Calculated properties

Calculations on the vacancy–Sn complex (V_O–Sn_Hf) in monoclinic HfO2 (P2_1/c, #14) (lowest-energy structure taken separately for each charge) with r2SCAN (remark: not checked against measurements) yield a P_min (q = +2, EF at VBM), lowest principal value of the elastic dipole tensor Pij (P > 0 for expansion) of -5.2 eV, a middle of the three eigenvalues of the elastic dipole P, charge state q = +2, Fermi level pinned at the VBM, P > 0 for expansion of 1.8 eV and a largest principal value of the elastic dipole tensor in charge state +2 with the Fermi level at the VBM (positive for lattice expansion) of 4.6 eV.
Calculations on Fe on a lattice site (Fe_Si) in Si-I (lowest-energy structure taken separately for each charge) with r2SCAN (remark: the spin is unsure) yield a lowest eigenvalue of the elastic dipole tensor in charge state 0 (positive for lattice expansion) of -4.0 eV, a median of the three elastic dipole tensor eigenvalues for the defect with charge 0 (positive when the crystal tends to expand) of 2.6 eV and a largest principal value of the elastic dipole tensor in charge state 0 (positive for lattice expansion) of 2.6 eV.
With HSE06, we obtain for P substituting for Si (P_Si) in α-quartz SiO2 (P3_221, #154) (lowest-energy structure taken separately for each charge) (remark: not checked against measurements) a P_min (q = +1, EF at VBM), lowest principal value of the elastic dipole tensor Pij (P > 0 for expansion) of -4.2 eV, a middle of the three eigenvalues of the elastic dipole P, charge state q = +1, Fermi level pinned at the VBM, P > 0 for expansion of -2.2 eV and a largest principal value of the elastic dipole tensor in charge state +1 with the Fermi level at the VBM (positive for lattice expansion) of -1.6 eV.
Calculations on W on In's site next to Zn on Ga's site in InGaZnO4 (P2/m) (with its cations ordered, in its lowest form at each charge) with DD-r2SCAN (remark: not checked against measurements) yield a P_min (q = +2, EF at VBM), lowest principal value of the elastic dipole tensor Pij (P > 0 for expansion) of -1.3 eV, a middle of the three eigenvalues of the elastic dipole P, charge state q = +2, Fermi level pinned at the VBM, P > 0 for expansion of 7.2 eV and a largest principal value of the elastic dipole tensor in charge state +2 with the Fermi level at the VBM (positive for lattice expansion) of 17.4 eV.
Calculations on the vacancy–In complex (V_Ti–In_Ti) in hexagonal close-packed Ti (at the global minimum of its migration energy profile) with r2SCAN (remark: a rival form or path lies close; the same calculation in PBEsol missed its lab check) yield a lowest eigenvalue of the elastic dipole tensor (positive for lattice expansion) of -2.8 eV, an intermediate eigenvalue of the elastic dipole tensor (positive for lattice expansion) of -1.1 eV and a maximum eigenvalue of the elastic dipole tensor Pij (positive = expansive) of -0.3 eV.
Calculations on the Ag interstitial (Ag_i) in β-Ga2O3 (C2/m, #12) (at the global minimum of its migration energy profile) with HSE06 (remark: not checked against measurements) yield a P_min (q = +1, EF at VBM), lowest principal value of the elastic dipole tensor Pij (P > 0 for expansion) of 13.1 eV, a middle of the three eigenvalues of the elastic dipole P, charge state q = +1, Fermi level pinned at the VBM, P > 0 for expansion of 16.5 eV and a largest principal value of the elastic dipole tensor in charge state +1 with the Fermi level at the VBM (positive for lattice expansion) of 25.5 eV.
With r2SCAN, we obtain for B on C's site next to P on Si's site in 3C-SiC (F-43m) (in its lowest form at each charge) (remark: not checked against measurements) a P_min (q = +1, EF at VBM), lowest principal value of the elastic dipole tensor Pij (P > 0 for expansion) of -2.2 eV, a middle of the three eigenvalues of the elastic dipole P, charge state q = +1, Fermi level pinned at the VBM, P > 0 for expansion of 5.6 eV and a largest principal value of the elastic dipole tensor in charge state +1 with the Fermi level at the VBM (positive for lattice expansion) of 6.8 eV.
With DD-r2SCAN, we obtain for P substituting for Ga (P_Ga) in zinc-blende GaAs (F-43m, #216) (lowest-energy structure taken separately for each charge) (remark: the same atoms are lower as another defect) a lowest eigenvalue of the elastic dipole tensor in charge state 0 (positive for lattice expansion) of -2.8 eV, a median of the three elastic dipole tensor eigenvalues for the defect with charge 0 (positive when the crystal tends to expand) of -2.8 eV and a largest principal value of the elastic dipole tensor in charge state 0 (positive for lattice expansion) of 5.6 eV.
Calculations on interstitial Ge in bixbyite In2O3 (Ia-3) (in the lowest form on its migration path) with r2SCAN (remark: a rival form or path lies close; not checked against measurements) yield a P_min (q = +2, EF at VBM), lowest principal value of the elastic dipole tensor Pij (P > 0 for expansion) of 14.2 eV, a middle of the three eigenvalues of the elastic dipole P, charge state q = +2, Fermi level pinned at the VBM, P > 0 for expansion of 14.2 eV and a largest principal value of the elastic dipole tensor in charge state +2 with the Fermi level at the VBM (positive for lattice expansion) of 25.0 eV.
Calculations on Y on a lattice site (Y_Ge) in diamond-cubic Ge (Fd-3m, #227) (lowest-energy structure taken separately for each charge) with HSE06 yield a P_min (q = +1, EF at VBM), lowest principal value of the elastic dipole tensor Pij (P > 0 for expansion) of -6.1 eV, a middle of the three eigenvalues of the elastic dipole P, charge state q = +1, Fermi level pinned at the VBM, P > 0 for expansion of 12.5 eV and a largest principal value of the elastic dipole tensor in charge state +1 with the Fermi level at the VBM (positive for lattice expansion) of 12.5 eV.
Calculations on the N–F complex (N_O–F_O) in bixbyite Y2O3 (lowest-energy structure taken separately for each charge) with HSE06 (remark: the pair may not be bound; the supercell may bias an open shell's anisotropy; not checked against measurements) yield a P_min (q = +3, EF at VBM), lowest principal value of the elastic dipole tensor Pij (P > 0 for expansion) of 2.4 eV, a middle of the three eigenvalues of the elastic dipole P, charge state q = +3, Fermi level pinned at the VBM, P > 0 for expansion of 7.5 eV and a largest principal value of the elastic dipole tensor in charge state +3 with the Fermi level at the VBM (positive for lattice expansion) of 12.9 eV.
Calculations on Zn-site K in B4 zinc monoxide (energetically preferred configuration in each charge state) with HSEsol (remark: not checked against measurements) yield a P_min (q = -1, EF at VBM), lowest principal value of the elastic dipole tensor Pij (P > 0 for expansion) of 11.0 eV, a middle of the three eigenvalues of the elastic dipole P, charge state q = -1, Fermi level pinned at the VBM, P > 0 for expansion of 11.4 eV and a largest principal value of the elastic dipole tensor in charge state -1 with the Fermi level at the VBM (positive for lattice expansion) of 11.4 eV.
Calculations on the N–Cl complex (N_O–Cl_O) in monoclinic ZrO2 (P2_1/c, #14) (lowest-energy structure taken separately for each charge) with HSE06 (remark: the supercell may bias an open shell's anisotropy; unreliable, as a carrier is only weakly bound; not checked against measurements) yield a P_min (q = -1, EF at VBM), lowest principal value of the elastic dipole tensor Pij (P > 0 for expansion) of 1.1 eV, a middle of the three eigenvalues of the elastic dipole P, charge state q = -1, Fermi level pinned at the VBM, P > 0 for expansion of 9.8 eV and a largest principal value of the elastic dipole tensor in charge state -1 with the Fermi level at the VBM (positive for lattice expansion) of 22.3 eV.
With r2SCAN, we obtain for the H–vacancy complex (H_i–V_Sc) in cubic Sc2O3 (lowest-energy structure taken separately for each charge) (remark: not checked against measurements) a P_min (q = -2, EF at VBM), lowest principal value of the elastic dipole tensor Pij (P > 0 for expansion) of 1.9 eV, a middle of the three eigenvalues of the elastic dipole P, charge state q = -2, Fermi level pinned at the VBM, P > 0 for expansion of 7.2 eV and a largest principal value of the elastic dipole tensor in charge state -2 with the Fermi level at the VBM (positive for lattice expansion) of 7.4 eV.
Calculations on the C interstitial (C_i) in hexagonal La2O3 (at the global minimum of its migration energy profile) with PBEsol (remark: a rival form or path lies close; not checked against measurements) yield a P_min (q = -2, EF at VBM), lowest principal value of the elastic dipole tensor Pij (P > 0 for expansion) of 12.5 eV, a middle of the three eigenvalues of the elastic dipole P, charge state q = -2, Fermi level pinned at the VBM, P > 0 for expansion of 17.4 eV and a largest principal value of the elastic dipole tensor in charge state -2 with the Fermi level at the VBM (positive for lattice expansion) of 17.4 eV.
With r2SCAN, we obtain for the vacancy–Si complex (V_O–Si_Hf) in ordered Hf0.5Zr0.5O2 (Pc, #7) (alloy with ordered site occupancies, energetically preferred defect structure taken separately for each charge) (remark: not checked against measurements) a P_min (q = +2, EF at VBM), lowest principal value of the elastic dipole tensor Pij (P > 0 for expansion) of -10.3 eV, a middle of the three eigenvalues of the elastic dipole P, charge state q = +2, Fermi level pinned at the VBM, P > 0 for expansion of -5.0 eV and a largest principal value of the elastic dipole tensor in charge state +2 with the Fermi level at the VBM (positive for lattice expansion) of 2.7 eV.